DFT results

zincblende GeSi, (110) slab / HSE06, as a correction to r2SCAN+rVV10 / IP (HSE06) 5.13 eV / HSE06 electron affinity 4.04 eV
AcVO3 (Pm-3m) / r2SCAN+rVV10 / heat of formation -3.4 eV atom⁻¹
Hg2CdZnS4 (I-42m) / HSEsol / theoretical electronic band gap 1.3 eV
L12 MnNi3 / r²SCAN / theoretical electronic band gap 0.0 eV [lab value: band gap 0 eV (ordered fcc, metallic, no gap)]